First-principles data

## SnGe₁₁ in Pmm2, #25, neutral Ge vacancy (site 3 of 7), 24-atom simulation cell
optB88-vdW results
DOS near EF (about ±0.4 eV): 0.210 states/eV per atom